Simulation summary

B2GP-PLYP-D3(BJ)//ωB97X-D3(BJ) gives the electron-induced ionization and fragmentation of an isolated La(CF₃)₂ molecule into a rearranged La(CF₃)⁺ ion and a neutral CF₃ fragment (2 outgoing electrons) (remark: not checked against measurements; the neutral has a lower form) a thermodynamic energy threshold E_thr at 0 K of 7.05 eV.
CCSD(T)//ωB97X-D3(BJ) gives the gas-phase dissociative ionization e⁻ + GeHI → GeI⁺ + H + 2 e⁻ (remark: not checked against measurements) a thermodynamic energy threshold E_thr at 0 K of 9.93 eV.
PBE0-D3(BJ)//ωB97X-D3(BJ) predicts that the gas-phase dissociative ionization e⁻ + SbH2(OMe) → SbH2⁺ + OCH3 + 2 e⁻ (remark: not checked against measurements) has a thermodynamic energy threshold E_thr at 0 K of 11.28 eV.
PBE0-D3(BJ)//ωB97X-D3(BJ) gives the gas-phase dissociative ionization e⁻ + AlMe(OMe)2 → Al(OMe)2⁺ + CH3 + 2 e⁻ (remark: not checked against measurements) a thermodynamic energy threshold E_thr at 0 K of 10.41 eV.
r2SCAN-D4//ωB97X-D3(BJ) gives the gas-phase dissociative electron attachment e⁻ + GeH3(NEt2) → GeH3⁻ + NEt2 (remark: not checked against measurements) a thermodynamic energy threshold E_thr at 0 K of 1.08 eV.
r2SCAN-D4//ωB97X-D3(BJ) predicts that the gas-phase dissociative ionization e⁻ + BCl2(NHtBu) → BCl(NHtBu)⁺ + Cl + 2 e⁻ (remark: not checked against measurements) has a thermodynamic energy threshold E_thr at 0 K of 11.31 eV.
ωB97M-V//ωB97X-D3(BJ) gives the gas-phase ion-pair formation e⁻ + ZnCpCl → ZnCl⁻ + Cp⁺ + e⁻ (remark: not checked against measurements) a thermodynamic energy threshold E_thr at 0 K of 9.08 eV.
ωB97M-V//ωB97X-D3(BJ) predicts that the gas-phase ion-pair formation e⁻ + BH(OH2) → B(OH2)⁺ + H⁻ + e⁻ (remark: not checked against measurements; a structure keeps a stray imaginary mode; the neutral has a lower form) has a thermodynamic energy threshold E_thr at 0 K of 8.99 eV.
ωB97M-V//ωB97X-D3(BJ) gives the gas-phase ion-pair formation e⁻ + InMe3(NHMe2) → InMe3⁻ + HNMe2⁺ + e⁻ (remark: not checked against measurements) a thermodynamic energy threshold E_thr at 0 K of 8.79 eV.
r2SCAN-D4//ωB97X-D3(BJ) predicts that the gas-phase dissociative electron attachment e⁻ + V(iPr)Cl3 → V(iPr)Cl2⁻ (rearranged) + Cl (remark: not checked against measurements) has a thermodynamic energy threshold E_thr at 0 K of 1.98 eV.
ωB97M-V//ωB97X-D3(BJ) gives electron-impact cracking of GeF(OH)₃ gas to GeF(OH)₂⁺ + OH + 2e⁻ (remark: not checked against measurements) a thermodynamic energy threshold E_thr at 0 K of 12.81 eV.
PBE0-D3(BJ)//ωB97X-D3(BJ) predicts that the gas-phase dissociative ionization e⁻ + B(OEt)2 → B(OEt) + OEt⁺ (rearranged) + 2 e⁻ (remark: not checked against measurements) has a thermodynamic energy threshold E_thr at 0 K of 10.07 eV.
PBE0-D3(BJ)//ωB97X-D3(BJ) predicts that the gas-phase ion-pair formation e⁻ + GeEt → Ge⁻ + C2H5⁺ + e⁻ (remark: not checked against measurements) has a thermodynamic energy threshold E_thr at 0 K of 9.25 eV.
r2SCAN-D4//ωB97X-D3(BJ) predicts that the gas-phase ion-pair formation e⁻ + AlMe(NH3) → Al(NH3)⁺ + CH3⁻ + e⁻ (remark: not checked against measurements) has a thermodynamic energy threshold E_thr at 0 K of 7.98 eV.
ωB97M-V//ωB97X-D3(BJ) predicts that the gas-phase dissociative electron attachment e⁻ + AlMe(dmae) → Al(dmae) + CH3⁻ (dmae: 2-dimethylaminoethoxo) (remark: not checked against measurements) has a thermodynamic energy threshold E_thr at 0 K of 1.62 eV.
r2SCAN-D4//ωB97X-D3(BJ) gives the gas-phase dissociative ionization e⁻ + MoOCl(OMe) → MoO(OMe)⁺ + Cl + 2 e⁻ (remark: not checked against measurements) a thermodynamic energy threshold E_thr at 0 K of 12.11 eV.